{"compound": "Mg2Pb3SnS6", "space_group": "P3m1", "system": "Te substituting for S (site 2 of 6), 1 in 18", "method": "DFT-PBEsol", "calculated gap between filled and empty levels [eV]": 0.074}
{"compound": "S1 Se1 W1", "system": "nanosheet", "method": "DFT-PBE", "remark": "doubtful", "ionization energy [eV]": 5.06}
{"compound": "B4 Mo1", "space_group": "Immm", "system": "(110) facet, 15.2 Å film", "method": "DFT-PBE", "remark": "doubtful: it includes the strain energy of another functional's geometry", "surface energy [J/m2]": 1.96}
{"compound": "Hf2TiC3", "space_group": "P-3m1", "method": "DFT-PBEsol", "density of states within about 0.4 eV of the Fermi level [states/eV per atom]": 0.156}
{"compound": "Al1 As2 Ga2 Sb1", "space_group": "P3m1", "system": "(11-20) facet, 6.2 Å film", "method": "DFT-HSE06", "calculated smallest direct gap [eV]": 0.952}
{"compound": "Cl2 Pb1", "system": "nanosheet", "method": "DFT-PBE", "electron affinity [eV]": 4.16}
{"compound": "Rb2BrI", "space_group": "P4/mmm", "system": "neutral Br-on-I antisite, 32-atom cell", "method": "DFT-PBEsol", "mean outward shift of the defect site's first shell of neighbours [Å]": -0.097, "largest shift of a host atom [Å]": 0.100}
{"compound": "ScGa2AlO6", "space_group": "R3", "method": "DFT-PBE", "density [g/cm³]": 5.003, "mean distance to the nearest neighbour [Å]": 1.943, "lattice constant a [Å]": 5.069, "lattice constant c [Å]": 13.75, "mean distance from Sc to its 6 nearest neighbours [Å]": 2.121, "mean distance from Ga to its 6 nearest neighbours [Å]": 2.046}
{"compound": "Mo1 S4 Ta1", "system": "P atom occupying a S lattice site (next to 1 Mo and 2 Ta) in a sheet, 12.5% P", "method": "DFT-PBE", "density of states within about 0.4 eV of the Fermi level [states/eV per atom]": 0.556}
{"compound": "Al4 Ga4 N1 P1 Sb6", "space_group": "I-42m", "method": "DFT-PBE", "density of states within about 0.4 eV of the Fermi level [states/eV per atom]": 0.110}
{"compound": "NaLi3PbO4", "space_group": "P-1", "method": "DFT (LDA)", "remark": "doubtful", "hole mass (harmonic mean over directions) [m_e]": 2.156}
{"compound": "Mg3ZnO4", "space_group": "C2/m", "system": "(010) surface, 7.5 Å film", "method": "DFT-PBEsol", "ionization energy [eV]": 4.64}
{"compound": "Ge3 Si2 Sn1", "space_group": "Pmn21", "system": "(100) facet, 4.1 Å film, hydrogen-capped", "method": "DFT-PBE", "surface energy relative to the bulk and H2 molecules [J/m²]": 0.240}
{"compound": "RuPt", "space_group": "P-6m2", "system": "neutral N interstitial, 36-atom cell, Pt-rich", "method": "PET-MAD-S 1.6 (machine-learned potential)", "formation energy [eV]": 1.04}
{"compound": "Hf1 O4 Ti1", "space_group": "P21", "system": "(001) facet, 15.1 Å film", "method": "DFT-PBEsol", "electron affinity [eV]": 1.85}
{"compound": "K1 Na1 Nb1 O6 Ta1", "space_group": "F-43m", "method": "DFT-PBEsol", "formation energy [eV/atom]": -2.65}
{"compound": "C2 Hf1 Si1", "space_group": "P3m1", "system": "neutral Si on the C site (next to 1 Hf and 3 Si), 32-atom cell", "method": "DFT-r2SCAN", "mean outward shift of the defect site's first shell of neighbours [Å]": 0.260, "largest shift of a host atom [Å]": 0.462}
{"compound": "Au1 Cu1 Sn1", "system": "(001) slab, about 13 Å thick ({001} on the underlying tetragonal axes), with Sb for the outermost Sn", "method": "DFT-PBEsol", "work function [eV]": 4.72}
{"compound": "Nb6PtAu", "space_group": "Pm-3", "method": "DFT-PBE", "density [g/cm³]": 11.17, "mean distance to the nearest neighbour [Å]": 2.648, "lattice constant a [Å]": 5.207, "mean distance from Au to its 12 nearest neighbours [Å]": 2.921, "mean distance from Pt to its 12 nearest neighbours [Å]": 2.901}
{"compound": "CsCl-type CsAu", "system": "(110) facet, 9.3 Å film", "method": "DFT-PBE", "surface energy [J/m2]": 0.13}
{"compound": "Si4 Ti1 V1", "space_group": "P2/c", "system": "neutral Si-site vacancy (next to 5 Si, 2 Ti and 3 V), 24-atom cell", "method": "DFT-PBEsol", "density of states within about 0.4 eV of the Fermi level [states/eV per atom]": 0.435}
{"compound": "HfSnO4", "space_group": "Cmmm", "system": "(010) surface, 13.6 Å film", "method": "LAK", "electron affinity [eV]": 5.21}
{"compound": "Ga2 Se1 Te1", "space_group": "Cm", "system": "nanosheet, 2 layers", "method": "DFT (LDA)", "remark": "doubtful", "electron affinity [eV]": 3.97}
{"compound": "W2MoSi6", "space_group": "C2/m", "system": "(100) surface, 5.9 Å film", "method": "DFT-PBEsol", "mean distance to the nearest neighbour [Å]": 2.428, "distance between the film's outermost nuclei [Å]": 5.401, "shortest distance between two atoms [Å]": 2.335}